First-principles data

Sc3Pt4In in R-3m, (10-10) face, film 6.6 angstroms in thickness
functional: r²SCAN+SOC
density of states within about 0.2 eV of the Fermi energy: 0.491 states/eV per atom

Ni2Zr3Ge4 in C2/m, neutral germanium vacancy defect (VGe) (3-fold site), 27-atom supercell
functional: HSE
density of states within about 0.4 eV of the Fermi energy: 0.365 states/eV per atom

AgNCO in P21/m, nickel at the silver position (NiAg), 1 of 8 replaced
functional: rev-vdW-DF2
substitution energy E_sub: 0.53 eV

CaPdCuGa2 in I-4m2, (100) face, film 6.4 angstroms in thickness
functional: r²SCAN+SOC
WF: 3.85 eV

HfPt2S2Se4 in C2/m, 2D sheet, 1-layer-thick film
functional: HISS+SOC
ionisation energy: 6.21 eV

Sn4Hg2SeS2Te3 in Pm
functional: PET-MAD-S 1.6 (machine-learned potential)
E_form: -0.28 eV atom⁻¹

Ga4B4P5TeSb2 in P1, close pair
functional: OFR2
remark: doubtful: it includes the strain energy of another functional's geometry
defect pairing energy (negative when pairing is favourable): 0.192 eV

Y2CoSi2 in C2/m, (010) surface, 4.1 Å film
functional: HSE
remark: doubtful: it includes the strain energy of another functional's geometry
surface energy γ: 1.61 J m⁻²

Pt3Ag2 in P-3m1, (0001) face, film 11.8 angstroms in thickness
functional: HSE
theoretical bandgap: 0.00 eV

Pt2NiCu2Al7 in Cm, neutral Cu vacancy (next to 5 Al and 3 Ni), 36-atom cell, from the pure elements
functional: r²SCAN
remark: doubtful
defect formation energy: 0.69 eV

NiBF5 in C2/c, chlorine at the fluorine position (ClF) (site 1 of 3), 1 of 20 replaced
functional: GGA-PBEsol
remark: not the ground state
substitution energy E_sub: 1.83 eV

Sn4BiTe5 in I4/m, (110) face, film 7.0 angstroms in thickness
functional: HSE
remark: doubtful: it includes the strain energy of another functional's geometry
surface energy γ: 0.20 J m⁻²

Nb2Ru3In in P4/mmm
functional: PET-OMAD-S (machine-learned potential)
remark: without LO-TO splitting
ω_max(Γ): 230 cm-1

CsMnInCl6 in P312, (11-20) face, film 13.1 angstroms in thickness
functional: optB88-vdW
ionisation energy: 6.01 eV

Ag6Cu5Al in Amm2, neutral oxygen in an interstitial position (O(i)), 36-atom supercell
functional: HSE
density of states within about 0.4 eV of the Fermi energy: 0.227 states/eV per atom

ZrPd2Zn2 in P4/mbm, (101) surface, 10.6 Å film
functional: GGA-PBEsol
WF: 4.09 eV

ordered MoSe1.25Te0.75 in Cm
functional: r²SCAN+D3(BJ)
lattice parameter a: 27.52 Å
lattice parameter b: 3.387 Å
unit cell dimension c: 5.863 Å
conventional-cell β: 102.3 deg

KTiS2 in R3m, (11-20) face, film 7.1 angstroms in thickness
functional: GGA-PBEsol
density of states within about 0.2 eV of the Fermi energy: 0.635 states/eV per atom

FeC6Sn2N6 in P-3, 2D sheet, 1-layer-thick film
functional: TM
remark: doubtful: the result may have an error that comes from the set-up or the analysis
effective mass of electrons: 1.04 m₀

RhNi3Si2 in Pmc21, (010) face, film 6.9 angstroms in thickness
functional: LDA
WF: 4.85 eV

YNiAu in P21/c
functional: r²SCAN+rVV10
density of states within about 0.4 eV of the Fermi energy: 0.628 states/eV per atom

K2CaCdSb2 in P-4m2, Bi substituting for Cd, 1 in 4
functional: r²SCAN+D4
remark: doubtful: the moment doesn't fit the electron count, so bands are partly filled on this k-mesh
theoretical largest E_g near the Fermi energy: 0.221 eV
theoretical energy separation between the highest filled and lowest empty states: 0.000 eV

Bi3SbTe6 in P21/m
functional: HISS
theoretical lowest direct bandgap: 1.138 eV
directional harmonic mean hole mass ⟨1/m_h*⟩⁻¹: 0.472 m₀

GeSiC3 in Imm2, gallium at the carbon position (GaC) (next to 3 C), 1 of 30 replaced
functional: GGA-PBEsol
remark: doubtful: it relaxed to a cell whose proportions differ from the given one's by over 8%
density of states within about 0.4 eV of the Fermi energy: 0.107 states/eV per atom